- platinum iron oxide PtFeO2, (11-20)-oriented slab, roughly 8 angstroms thick, using the ordered phase's crystallographic axes, outermost iron atoms replaced by cobalt: DFT-PBEsol work function φ 4.75 eV